DFT results

Q: What does DFT (r2SCAN) give for orthorhombic MnIrGe (Pnma)?
A: The energy of formation is -0.41 eV/atom.

Task: estimate the r2SCAN+rVV10 result for ilmenite-type manganese metastannate.
Answer: energy of formation -1.94 eV/atom

Task: estimate the DFT (r2SCAN) result for orthorhombic Fe<sub>3</sub>CoP<sub>4</sub> (Pmc2<sub>1</sub>).
Answer: energy of formation -0.45 eV/atom

Q: What does DFT (r2SCAN) give for monoclinic ordered Hg<sub>0.2</sub>Cd<sub>0.8</sub>O (C2)?
A: The energy of formation is -1.08 eV/atom.

Task: estimate the r2SCAN+rVV10 result for FeOF (Pmn21).
Answer: energy of formation -2.14 eV/atom

Task: estimate the r2SCAN+U result for Fe5O7F (Cm).
Answer: energy of formation -1.71 eV/atom

Task: estimate the DFT (r2SCAN) result for SeS2 (C2).
Answer: energy of formation 0.05 eV/atom

Q: What does DFT (r2SCAN) give for GdCoP (I41md)?
A: The energy of formation is -1.04 eV/atom.